We ran DFT (PBEsol) on BAs [F-43m] (in uniaxial strain normal to (100), lateral lattice held) (remark: not checked against measurements) and found that its ideal strength with lateral strains fixed at zero (first peak in true stress) is 49.6 GPa and its engineering tensile strain at peak stress is 33 %.
When GeTe [R3m] (polar rhombohedral structure, in uniaxial strain normal to (10-10), lateral lattice held) is calculated with RPBE (remark: not checked against measurements; the functionals may not fail in the same way; the crystal gives way abruptly), the ideal strength with lateral strains fixed at zero (first peak in true stress) is 1.65 GPa and the engineering tensile strain at peak stress is 3.4 %.